Task: estimate the PBEsol ΔSCF on r2SCAN+rVV10 geometries result for a surface Al atom (bonded to 5 O; 1.4 Å below the adsorbate-free surface's top heavy atom) beside intact adsorbed BBr3 on hydroxylated (0001) surface of α-Al2O3 with a bridging OH density of 15.3 nm⁻² (adsorbed at a surface density of 0.73 × 10¹⁴ per cm²) (remark: its lab check passed, but had no case like this; a bond of the surface opens).
Answer: Al 2p3/2 binding energy shift relative to the substrate peak 0.45 eV